crystal  space group  case  functional  remark  result
In2Si1.3Ge0.7O7  C2/m, no. 12  disordered solid solution  DFT-r2SCAN  -  mixing enthalpy ΔH_mix 3.9 meV/atom; regular-solution interaction parameter 0.094 eV per shared site; theoretical density 5.26 g/cm3; excess volume over the linear Vegard interpolation between end members -0.1 %
LuInSi2O7  C2/m, no. 12  disordered solid solution  DFT-r2SCAN  -  mixing enthalpy ΔH_mix 3.7 meV/atom; regular-solution interaction parameter 0.081 eV per shared site; theoretical density 5.64 g/cm3; excess volume over the linear Vegard interpolation between end members 0.0 %
Pt2.25Sc0.75In  Pm-3m, no. 221  disordered solid solution  DFT-r2SCAN  The cell didn't keep the structure that is given, since its atoms moved up to 1.0 Å from their sites and it was strained by 8%, so its values are those of a distorted form  mixing enthalpy ΔH_mix -314.2 meV/atom; regular-solution interaction parameter -2.235 eV per shared site; net spin moment m_s 0.00 μB/atom; theoretical density 13.95 g/cm3; excess volume over the linear Vegard interpolation between end members -0.4 %
Ni0.238Co0.762Si2  Fm-3m  random alloy  DFT-r2SCAN  -  mixing enthalpy ΔH_mix -29.9 meV/atom; regular-solution interaction parameter -0.495 eV per shared site; theoretical density 5.07 g/cm3; excess volume over the linear Vegard interpolation between end members -0.5 %
Cu2Cd0.5Fe0.5GeSe4  I-42m  random alloy  DFT-r2SCAN  -  mixing enthalpy ΔH_mix 2.4 meV/atom; regular-solution interaction parameter 0.077 eV per shared site; net spin moment m_s 0.00 μB/atom; theoretical density 5.57 g/cm3; excess volume over the linear Vegard interpolation between end members -0.1 %
CdxCr1−xSe (x = 0.938)  P63mc, no. 186  disordered solid solution  r²SCAN+rVV10  -  mixing enthalpy ΔH_mix 11.7 meV/atom; regular-solution interaction parameter 0.400 eV per shared site; net spin moment m_s 0.12 μB/atom; theoretical density 5.54 g/cm3; excess volume over the linear Vegard interpolation between end members -0.1 %
NbxTi1−xC (x = 0.5)  Fm-3m, no. 225  disordered solid solution  DFT-r2SCAN  -  mixing enthalpy ΔH_mix -30.4 meV/atom; regular-solution interaction parameter -0.243 eV per shared site; theoretical density 6.38 g/cm3; excess volume over the linear Vegard interpolation between end members 0.3 %
La0.75Y0.25PtAl  Pnma  random alloy  DFT-r2SCAN  -  mixing enthalpy ΔH_mix 8.6 meV/atom; regular-solution interaction parameter 0.137 eV per shared site; theoretical density 9.09 g/cm3; excess volume over the linear Vegard interpolation between end members 0.1 %
La3Nb0.5Sb0.5O7  Cmcm, no. 63  disordered solid solution  DFT-r2SCAN  The cell didn't keep the structure that is given, since the atoms of one kind of site moved 0.12 Å together, so its values are those of a distorted form  mixing enthalpy ΔH_mix -0.5 meV/atom; regular-solution interaction parameter -0.024 eV per shared site; theoretical density 6.38 g/cm3; excess volume over the linear Vegard interpolation between end members 0.3 %
YMoxMn1−xB4 (x = 0.25)  Pbam, no. 55  disordered solid solution  DFT-r2SCAN  -  mixing enthalpy ΔH_mix 17.8 meV/atom; regular-solution interaction parameter 0.569 eV per shared site; theoretical density 5.49 g/cm3; excess volume over the linear Vegard interpolation between end members 0.2 %
Ta2B0.5Co0.5  I4/mcm, no. 140  disordered solid solution  DFT-r2SCAN  -  mixing enthalpy ΔH_mix 48.6 meV/atom; regular-solution interaction parameter 0.583 eV per shared site; theoretical density 15.16 g/cm3; excess volume over the linear Vegard interpolation between end members 0.5 %
GaxB1−xN (x = 0.75)  P63mc, no. 186  disordered solid solution  DFT-r2SCAN  -  mixing enthalpy ΔH_mix 187.7 meV/atom; regular-solution interaction parameter 2.002 eV per shared site; theoretical density 5.80 g/cm3; excess volume over the linear Vegard interpolation between end members 1.1 %